First-principles data

Crystal; Space group; Method; Remark; E_form [eV atom⁻¹]
VRuAgAu; Pmmm; DFT-LDA; doubtful: it includes the strain energy of another functional's geometry; 0.24
Zn8SeTe7; P-42m; PET-MAD-S 1.6 (machine-learned potential); -; -0.62
KAlTe2; I-42d; PET-OMAD-S+D3(BJ) (machine-learned potential); doubtful: it relaxed to a cell whose proportions differ from the given one's by over 8%; -0.66
Li3MoS3F3; R3; HSE; -; -1.75
Zr2TiS3H3Br3; Cm; DFT-LDA; -; -1.41
ordered Mg0.25Zn0.75Se; P3m1; MS1; -; -0.84
Ca2CdIn; P4/mmm; r²SCAN-L; -; -0.44
Ag3HF2; P-3m1; RPA@r²SCAN; -; -0.60
W3N2; R-3c; rSCAN; -; -0.07
Au2CuVTe4; P-42m; GGA-PBEsol; -; -0.15
HgCu; P-6m2; GGA-PBEsol; -; 0.19
Y2TiInN; P4/mmm; r²SCAN+rVV10; -; -1.14
Ta2Ge; I4/mcm; mBEEF; -; -0.29
Sn5Ge4C3; Cm; r²SCAN; -; 0.52
LaYAgZn; P4mm; HSE; doubtful: it includes the strain energy of another functional's geometry; -0.33
CaPd2As4; I4/mmm; optB86b-vdW; -; -0.30
InGa2Al3Sb6; P3m1; r²SCAN+SOC; -; -0.23
Mg8In; I4/mmm; PET-OMat-S (machine-learned potential); -; -0.03
MgZnCdSe2Te; P1; vdW-DF-cx; doubtful: it includes the strain energy of another functional's geometry; -0.70
Cu4SnBi; F-43m; r²SCAN+SOC; -; 0.22
Lu2C3N6; R32; r²SCAN; -; -0.90
Sc2YGaN4; R3m; PET-OMat-S (machine-learned potential); -; -1.38
CdBe7S5Se3; P3m1; GGA-PBEsol; -; -0.88
NaLaZrO4; P4/nmm; GGA-PBEsol; -; -3.06
V2Pt3Pd; Pmm2; HSE; -; -0.58
TaTi3Si8; C222; r²SCAN; -; -0.52
In3GaSe3S; Cm; rVV10; -; -0.52
La2ZnNiO6; R-3; optB86b-vdW; doubtful: it includes the strain energy of another functional's geometry; -2.52
Ti5Si; R32; r²SCAN; -; -0.32
Ru2NiAl3; Cmmm; mBEEF; doubtful: it includes the strain energy of another functional's geometry; -0.89
In3AlN3P; P3m1; r²SCAN; -; -0.26
Fe3Pb; P63/mmc; DFT-LDA; -; 0.30